Ni₃Sb₂ (#72) (biaxial ε∥ = +2%, (001) plane) was studied in AM05, where its density of states within about 0.2 eV of the Fermi level equals 0.455 states/eV per atom.
RhRu₇ (#187) was studied in WC, where its density of states within about 0.2 eV of the Fermi level equals 0.816 states/eV per atom.
Within HSE, Au₄SbSn (#99) is found to have a density of states within about 0.2 eV of the Fermi level of 0.286 states/eV per atom.
Within GGA-PBEsol, CoMoNb₂ (#123) is found to have a density of states within about 0.2 eV of the Fermi level of 0.898 states/eV per atom, a mean Fermi velocity of 3.077 10⁵ m/s, a largest spin moment on one atom of 0.000 μB and a spin polarisation near the Fermi level of 14.03 %.
CdAg3 (P63/mmc) (-1.5% biaxial strain in the (0001) plane) was studied in r²SCAN, where its density of states within about 0.2 eV of the Fermi level equals 0.231 states/eV per atom, its energy relative to the unstrained cell equals 2.551 meV/atom and its mean in-plane stress, positive in tension equals -2.067 GPa.
Within HSE12, Cr3C2 (Cmcm) (+2.4% uniaxial strain along [010], other dimensions held) is found to have a density of states within about 0.2 eV of the Fermi level of 0.339 states/eV per atom, an energy relative to the unstrained cell of 8.757 meV/atom and a uniaxial stress, positive in tension of 13.41 GPa.
HfPdAuAl (F-43m) was studied in HISS, where its density of states within about 0.2 eV of the Fermi level equals 0.309 states/eV per atom, its mean Fermi velocity equals 7.713 10⁵ m/s, its shear modulus (Hill average) equals 21.13 GPa, its Young's modulus (Hill average) equals 60.80 GPa, its elastic constant C11 equals 183.0 GPa and its elastic constant C12 equals 156.0 GPa.
AgAl₂Au₄Cu (#166) (applied [112̄0]–[11̄00] shear of +4.5%) was studied in r²SCAN, where its density of states within about 0.2 eV of the Fermi level equals 0.247 states/eV per atom, its energy relative to the unstrained cell equals 4.329 meV/atom and its shear stress equals 1.894 GPa.
palladium monotelluride (#186) was studied in GGA-PBEsol, where its density of states within about 0.2 eV of the Fermi level equals 0.819 states/eV per atom and its energy relative to the P63/mmc structure equals 276.1 meV/atom.
TiFeNiAl (F-43m) was studied in GGA-PBEsol, where its density of states within about 0.2 eV of the Fermi level equals 0.825 states/eV per atom, its mean Fermi velocity equals 2.723 10⁵ m/s, its spin polarisation near the Fermi level equals 0.30 %, its shear modulus (Hill average) equals 69.42 GPa, its Young's modulus (Hill average) equals 185.5 GPa and its elastic constant C11 equals 231.5 GPa.
Ni₄Pt₅ (#12) was studied in BLYP, where its density of states within about 0.2 eV of the Fermi level equals 1.543 states/eV per atom, its spin polarisation near the Fermi level equals -45.93 % and its largest spin moment on one atom equals 0.703 μB.
MoO₂Si (#156) (under an applied pressure of 2 GPa) was studied in HSE, where its density of states within about 0.2 eV of the Fermi level equals 0.232 states/eV per atom and its mean Fermi velocity equals 8.011 10⁵ m/s.
Within TM, FeRh4In5 (P4/mmm) (on the lattice of FeCo4In5) is found to have a density of states within about 0.2 eV of the Fermi level of 0.409 states/eV per atom and a largest spin moment on one atom of 1.849 μB.
BaCu₂Ni (#160) was studied in WC, where its density of states within about 0.2 eV of the Fermi level equals 0.563 states/eV per atom and its mean Fermi velocity equals 4.869 10⁵ m/s.
Within LDA, Mn₂W₅ (#12) is found to have a density of states within about 0.2 eV of the Fermi level of 1.014 states/eV per atom, a spin polarisation near the Fermi level of 43.22 % and a largest spin moment on one atom of 1.230 μB.
α-yttrium dicarbide was studied in PBEsol+SOC, where its density of states within about 0.2 eV of the Fermi level equals 0.248 states/eV per atom and its mean Fermi velocity equals 9.510 10⁵ m/s.
Lu₂Ni₂Zn (#71) was studied in HSE, where its density of states within about 0.2 eV of the Fermi level equals 0.453 states/eV per atom.
CoFeMn₂Ni₂ (#156) was studied in r²SCAN, where its density of states within about 0.2 eV of the Fermi level equals 0.658 states/eV per atom, its spin polarisation near the Fermi level equals -55.64 % and its largest spin moment on one atom equals 3.627 μB.
HfMoS₆Sn (#156) was studied in TPSS, where its density of states within about 0.2 eV of the Fermi level equals 0.201 states/eV per atom.
CaCoP₂Rh (#119) (biaxial ε∥ = -0.75%, (100) plane) was studied in BLYP, where its density of states within about 0.2 eV of the Fermi level equals 0.636 states/eV per atom, its spin polarisation near the Fermi level equals 9.92 % and its largest spin moment on one atom equals 0.402 μB.
Within SCAN+rVV10, MoMn2Al5 (I4/mmm) (-1.5% uniaxial strain along [100]) is found to have a density of states within about 0.2 eV of the Fermi level of 0.431 states/eV per atom, a spin polarisation near the Fermi level of 15.32 % and a largest spin moment on one atom of 2.773 μB.
Co₃Pt₂Rh (#25) was studied in GGA-PBEsol (remark: doubtful: two programs disagree under PBEsol), where its density of states within about 0.2 eV of the Fermi level equals 1.254 states/eV per atom and its spin polarisation near the Fermi level equals -32.85 %.
Within AM05, ZrRuCoMg (F-43m) is found to have a density of states within about 0.2 eV of the Fermi level of 0.808 states/eV per atom and a mean Fermi velocity of 3.581 10⁵ m/s.
Within LDA, rock-salt indium phosphide (biaxial ε∥ = -1%, (001) plane) is found to have a density of states within about 0.2 eV of the Fermi level of 0.542 states/eV per atom and a mean Fermi velocity of 7.520 10⁵ m/s.